Simulation summary

[r²SCAN-D4//ωB97X-D3(BJ)] dissociative electron attachment to gas-phase InCl₃(OH₂) yielding Cl⁻ and InCl₂(OH₂) (remark: not checked against measurements): thermochemical threshold energy at 0 K = 0.20 eV
[PBEsol] interstitially dissolved O at the [11̄0] symmetric tilt Σ3 (111) grain boundary in CsCl-type RhAl, one solute atom per 0.61 nm² (remark: not checked against measurements; the fracture surfaces are metastable): Rice-Wang change in the work of separation per solute atom (negative if embrittling) (solute left where the cleavage finds it) = -1.71 eV
[RPBE//r²SCAN+rVV10] HfOF₂ in amorphous form, reaction Hf(CH3)3* + F* → Hf vacancy + HfF(CH3)3(g) at a top Hf atom (originally bonded to 6 F), 1.39 nm² cell (remark: not checked against measurements; one site of one small amorphous model): desorption energy of the etch product = -0.16 eV
[r²SCAN+rVV10] α-cristobalite SiO₂ (101) with silanol number α_OH = 4.9 nm⁻² (single silanols), surface O atom (bonded to H, and to Ga of the adsorbate; accepting an H bond from O; 1.2 Å above the adsorbate-free surface's top heavy atom) beside reacted GaMe (split into GaHO (with OH from the slab, with no bond to the surface) and CH3 (on Si)), coverage 0.61 per nm² (remark: other products may be lower): bond length O-H = 0.96 Å, bond length O-Ga (to the adsorbate) = 1.87 Å, hydrogen-bond length from H to its acceptor (accepted from O) = 1.64 Å
[B3LYP-D4/C-PCM] intermediate IM1 of aqueous-phase Si–N cleavage by H₃PO₄ in the Si3N4 model cluster Si(NHSiH₃)₃-NH₂, 3 further explicit waters, etchant at 1 mol/L, associative path; at this point: adduct: Si-N distance (bond to the leaving group) = 2.035 Å, Si-O distance (new bond) = 1.822 Å, angle between the new bond and the bond to the leaving group = 175 degrees
[rev-vdW-DF2//r²SCAN+rVV10] bare Ru(0001), reaction [C2H3O2]* + Ru(PhEt)(Et-chd) → [C2H3O2]Ru(PhEt)* + Et-chd (Ru(PhEt)(Et-chd) = (1-ethyl-1,4-cyclohexadiene)(ethylbenzene)ruthenium) at a full inhibitor layer of acetic acid (bound by AcOH → C2H3O2* + ½ H2; 7.6 per nm²), less one molecule per cell,, 1.57 nm² cell (remark: not checked against measurements): reaction energy (from the separated reactants to the separated products) = 2.25 eV
[HSE06 on r²SCAN geometries] underdense amorphous InGaZnO₄ of density 5.24 g/cm³, In atom (bonded to 6 O; 3.42 Å from the defect) at interstitial H (charge -1; as H on metal; nearest metals Ga at 1.6 Å, In at 2.7 Å, Ga at 2.7 Å, Ga at 2.9 Å and Zn at 2.9 Å) (remark: such values missed their lab check, which had only other elements; a learned potential made the glass; usually not the lowest form at this charge; the sign means little, as η is near 1): quadrupole coupling C_Q of ¹¹⁵In = 260 MHz
[rev-vdW-DF2] reaction Cu(hfac)2* → Cu(hfac)* + hfac* on Al-terminated θ-CuAl2(001) precovered with 2.7 C2H5 per nm², 1.83 nm² cell, hfac: hexafluoroacetylacetonate (remark: this method missed its lab check on clean surfaces' barriers; the surface itself rearranges; DFT didn't follow the whole path): energy of the transition state relative to the gas-phase reactant = -5.40 eV
[CCSD(T)//ωB97X-D3(BJ)] gas-phase dissociative ionization e⁻ + MeCN → CMe + N⁺ + 2 e⁻, parent molecule: acetonitrile: thermochemical threshold energy at 0 K = 23.63 eV
[HSE06 on r²SCAN geometries] an extra Al atom in amorphous HfSiO4, charge +3, mean over cells (remark: not checked against measurements; a learned potential made the glass): barrier to migrate 10 Å from its lowest site = 3.21 eV
[HSE06] zinc-doped wurtzite BeO (4.17% of cation sites), stress-free, one quasi-random Be46Zn2O48 cell, single domain (remark: not checked against measurements): elastic constant C11 = 440 GPa, elastic constant C12 = 128 GPa, elastic constant C13 = 97 GPa, elastic constant C33 = 476 GPa, elastic constant C44 = 140 GPa
[r²SCAN] polar orthorhombic (Pca21) ZrO2 with Cd on 6.25% of the cation sites and compensating vacancies on 3.12% of the O sites, stress-free, one quasi-random Zr30Cd2O62 cell, single domain, axis 1 the long one and 3 along the polarization as counted from fluorite (remark: not checked against measurements): piezoelectric constant e33 = -1.05 C/m², piezoelectric constant e31 = -1.35 C/m², piezoelectric constant e32 = -1.67 C/m², piezoelectric constant e15 = -0.18 C/m², piezoelectric constant e24 = 0.60 C/m²
[PBEsol] Cl substituting for Al at the Σ5 (310)[001] symmetric tilt grain boundary in IrAl with the CsCl structure, one solute atom per 0.85 nm² (remark: not checked against measurements): Rice-Wang change in the work of separation per solute atom (negative if embrittling) (solute at its most stable site on either fracture surface) = -2.64 eV
[PBE0-D3(BJ)//ωB97X-D3(BJ)] gas-phase dissociation WOCl4(PMe3) → WCl4(PMe3) + O (remark: not checked against measurements): bond dissociation energy at 0 K = 5.35 eV
[r²SCAN+rVV10 with HSE06 band edges] cristobalite-like germanium(IV) selenide (I4̄2d), hydrogen interstitial defect (remark: not checked against measurements): transition level above valence band (+1/-1) = 1.45 eV, transition level below conduction band (+1/-1) = 0.92 eV
[r²SCAN+rVV10] amorphous Al2O3 with 7.2 OH per nm², MoOF4 adsorbed, 1.11 nm² cell (remark: one patch of a glass that a learned potential made; the reference surface relaxed to a lower form; the slab has a lower form): shortest distance from the molecule's F to the surface's Al = 1.79 Å, shortest distance from the molecule's Mo to the surface's O = 1.92 Å, shortest distance from the molecule's O to the surface's H = 2.12 Å, elongation of the molecule's most stretched Mo-F bond on adsorption = 18 %, net Bader charge of the adsorbed molecule = -0.47 e
[a collision-limit estimate on CCSD(T)//PBE0-D3(BJ)] gas-phase reaction Si(NHiPr)(OMe)3 → Si(OMe)3 + NHiPr (remark: not checked against measurements): log10 of an upper bound on the high-pressure rate constant in s⁻¹ (200 °C) = -30.6, log10 of an upper bound on the high-pressure rate constant in s⁻¹ (300 °C) = -21.7, log10 of an upper bound on the high-pressure rate constant in s⁻¹ (400 °C) = -15.4
[r²SCAN+rVV10] La-doped m-ZrO₂ (P21/c, 12.5% cation substitution, charge-compensating vacancies at 3.12% of O sites, dopants sequentially filling neighboring cation planes normal to the polar-phase b axis), stress-free, Zr28La4O62 cell: mean Born effective charge of La = 4.30 e, mean Born effective charge of Zr = 5.26 e, mean Born effective charge of O = -2.65 e
[LDA] rutile-phase TiO₂ containing 2 Sc in place of Ti and 1 vacant O site per 8 formula units, lowest arrangement found, (110) film at +2% biaxial strain, space group Imm2, the ideal rutile cell's axes a ≤ b (remark: not checked against measurements; for one orientation of the dopants): lattice constant a = 4.611 Å, lattice constant b = 4.611 Å, lattice constant c = 3.085 Å, volume per formula unit = 32.78 Å³, largest deviation of a cell angle from 90° = 1.4 degrees
[scalar-relativistic r²SCAN] an isolated pair of neutral He and Nb atoms, lowest electronic state found, relative to the separate atoms (remark: not checked against measurements): interaction energy (2.2 Å apart) = 0.056 eV
[r²SCAN+rVV10] short-circuited Pt(001)/PbTiO₃(001)/Pt(001) capacitor with a tetragonal P4mm film, 16 cation planes thick, ending in TiO2 below and PbO above, fcc Pt strained to fit the film, abrupt single-domain model, polarized toward the top interface (remark: not checked against measurements): out-of-plane polarization in the film's middle as a share of the bulk's = 101 %
[RPBE//rev-vdW-DF2] reaction Al(Me-amd)(CH3)* → Al(CH3)* + Me-amd* on Rh(111), Me-amd: N,N'-dimethylacetamidinate (remark: this method puts whole depositions too far uphill): reaction energy (each species adsorbed separately) = -0.11 eV
[PBE0-D3(BJ)//ωB97X-D3(BJ)] the gas-phase dissociative ionization e⁻ + MeNHNH2 → CH3NNH2⁺ + H + 2 e⁻, parent molecule: methylhydrazine: thermochemical threshold energy at 0 K = 10.23 eV
[r²SCAN] a-In-Ga-O (cation ratio In:Ga = 3:1), In atom (bonded to 6 O; 3.01 Å from the defect) at interstitial H (charge -1; as a hydroxyl; nearest metals Ga at 2.4 Å, Ga at 2.5 Å, In at 2.7 Å, Ga at 2.8 Å and In at 3.0 Å) (remark: such values missed their lab check, which had only other elements; a learned potential made the glass; it may ionize in a larger cell; metals trap two of the electrons, and in HSE06 such forms are almost never as stable as charge +1; includes a lasting rearrangement of the glass): quadrupole coupling C_Q of ¹¹⁵In = 215 MHz, field-gradient asymmetry η = 0.66
[PBEsol] t-Hf₀.₅Zr₀.₅O₂ (space group P42/nmc) co-doped with 3.12% Gd and 3.12% Sc on cation sites plus 1.56% compensating V_O per O site, stress-free, one quasi-random Hf15Zr15GdScO63 cell (remark: the same calculation in r2SCAN+rVV10 missed its lab check): energy relative to the polar Pca21 phase = 20.1 meV per formula unit
[r²SCAN] additional H atom in a-Pd₇₈Cu₆Si₁₆, mean over cells (remark: this method missed its lab check on diffusion barriers; a learned potential made the glass): zero-point correction to the activation energy of permeation (from H2 gas) = 0.03 eV
[HSE06 on r²SCAN geometries] amorphous Ga2O3, Ga atom (neighbours O at 1.80, 1.81, 1.85 and 1.85 Å; nearest metal Ga at 3.02 Å; 4.53 Å from the defect) at an O vacancy (charge +1; the missing O was bonded to 3 Ga; nearest metals Ga at 1.7 Å, Ga at 1.9 Å, Ga at 2.4 Å, Ga at 3.3 Å and Ga at 3.6 Å) (remark: a learned potential made the glass; this form is never the stable one in HSE06): net s spin on the atom (in its PAW sphere) = 0.004 electrons, net p spin on the atom (in its PAW sphere) = 0.004 electrons, net d spin on the atom (in its PAW sphere) = 0.001 electrons
[HSE06-D3(BJ)//r²SCAN+rVV10] clean (1̄11) facet of m-HfO₂, etch step CHF3(g) → CF2 (near the surface, with no covalent bond to it) + F (on 1 Hf) + H (on 1 O) (CHF3 breaking its C-F bond), 1.31 nm² cell (remark: not checked against measurements): adsorption energy before reaction (negative if bound) = -0.60 eV, reaction energy (from the separated reactants to the product) = 0.34 eV
[ωB97M-V//ωB97X-D3(BJ)] gaseous Ru(CO)(PH3), name: carbonyl(phosphine)ruthenium (remark: a ground state's spin is unsure): electronic energy of the singlet relative to the triplet = 0.10 eV
[ωB97M-V//ωB97X-D3(BJ)] gas-phase dissociative electron attachment e⁻ + GeMe2(OMe) → GeMe2 + OCH3⁻ (remark: not checked against measurements; a structure keeps a stray imaginary mode): thermochemical threshold energy at 0 K = 1.10 eV
[PBEsol] tetragonal HfO₂:Sn (P42/nmc, Sn at 25% of cations), stress-free, one quasi-random Hf24Sn8O64 cell (remark: not checked against measurements; the tetragonal cell is distorted, and is tetragonal only on average): mean optical permittivity = 5.06
[transition-state theory on rev-vdW-DF2//r²SCAN+rVV10] AlN(0001), with NH2 on three in four of the top Al atoms and NH3 on the rest, Hf(NO3)4 adsorbed, 1.00 nm² cell, gas at 10 Pa (remark: not checked against measurements; the adsorbed molecule has a nearly broken bond; the polar slab has an unscreened field): log10 of the equilibrium fractional coverage by the intact molecule, ignoring reactions (250 °C) = -12.0